| formula | symmetry | system | method | γ<sub>surf</sub> [J/m^2] | experiment |
|---|---|---|---|---|---|
| (13-3) monoclinic Ga<sub>2</sub>Se<sub>3</sub> surface | - | - | r²SCAN+rVV10 | 0.60 | - |
| Al2SbP | I-42d | (110) surface | r²SCAN+rVV10 | 0.91 | - |
| (110) rutile TiO<sub>2</sub> surface | No. 136 | - | r2SCAN | 0.79 | TiO2 (rutile, P42/mnm): mean surface energy = 2.2 J/m² (surface enthalpy) |
| Ba3SrAg4 | Pm | (201) surface | r2SCAN | 0.45 | - |